Calculated properties

hybrid DFT (HSE06) gives a neutral Ni antisite on the Pt site (5-fold site) in NiPt$_3$Ca$_2$Ge$_4$ (space group P$\bar{4}$m2, No. 115) (relative to the pure elements, supercell of 30 atoms) (remark: doubtful: it includes the strain energy of another functional's geometry) an E$_{form}$ of 0.89 eV. rVV10 predicts that a neutral vacancy on the Zr sublattice in ZrTl$_2$S$_3$ (space group P2$_1$/m, No. 11) (relative to the pure elements, supercell of 24 atoms) has an E$_{form}$ of 7.70 eV. PET-OMat-S (machine-learned potential) gives a neutral native Mg interstitial in NiY$_2$Mg (space group P4/mmm, No. 123) (relative to the pure elements, supercell of 32 atoms) an E$_{form}$ of 1.11 eV. GAM gives a neutral native Pt interstitial in PtZr$_4$Si (space group P4/mcc, No. 124) (relative to the pure elements, supercell of 24 atoms) (remark: doubtful: it includes the strain energy of another functional's geometry) an E$_{form}$ of 3.09 eV.